Calculated properties

compound & symmetry & case & theory & result \\
\hline
MgSnN2 & P3m1 & on the lattice of MgGeN2 & PET-OMat-S+D3(BJ) (machine-learned potential) & elastic constant C44 30.34 GPa \\
HfS2 & Fd-3m & - & GGA-PBEsol & elastic constant C44 39.64 GPa; Poisson's ratio (Hill average) 0.222; longitudinal speed of sound in a polycrystal 3.800 km/s; transverse speed of sound in a polycrystal 2.272 km/s; elastic Debye temperature 267.0 K \\
Zn$_2$STe & R3m, rhombohedral & - & Stillinger-Weber (force field) & elastic constant C44 28.07 GPa; Poisson's ratio (Hill average) 0.330; longitudinal speed of sound in a polycrystal 5.379 km/s; transverse speed of sound in a polycrystal 2.710 km/s; elastic Debye temperature 312.5 K \\
Al$_2$NP & P$\bar{4}$m2, tetragonal & - & GGA-PBE & elastic constant C44 86.97 GPa \\